| Formula | Space group | Functional | Result |
|---|---|---|---|
| cesium oxide (Cs2O2) | Immm | r2SCAN+rVV10 shifted to the HSE06 gap | refractive index at 589 nm (along a) 1.76; refractive index at 589 nm (along b) 1.83; refractive index at 589 nm (along c) 1.75 |
| CdHgTeSe | R3m | GW (G0W0@HSE06) | theoretical band gap 0.6 eV |
| Ca-Ga-Al compound Ca3Ga4Al4 | Immm | r²SCAN | width of hyperbolic range 0.00 eV; mean interband ε2 from 800 to 2500 nm 36 |
| magnesium manganese rhodium phosphide (MgMn3Rh3P4) | P-6m2 | r²SCAN | electrons per atom (filled shells, Mn 3d) 5.7; band centre from the Fermi level (filled shells, Mn 3d) -2.86 eV; electrons per atom (filled shells, Rh 4d) 8.3; band centre from the Fermi level (filled shells, Rh 4d) -3.49 eV; electrons per atom (filled shells, P 3p) 3.8; band centre from the Fermi level (filled shells, P 3p) -4.94 eV |